- C14 ScMn2 (P63/mmc): revPBE+D3 E$_f$ -0.21 eV per atom
- Li2SiO3 (Cmc21), on the r2SCAN structure: B3LYP calculated E$_g$ (direct) 7.90 eV